At the HSE06 level, tetragonal KAg₂SbS₄ in I-42m, #121 (remark: with a line 89% as strong at 215 cm⁻¹) shows a position of the strongest IR peak (HSE06) of 383 cm-1.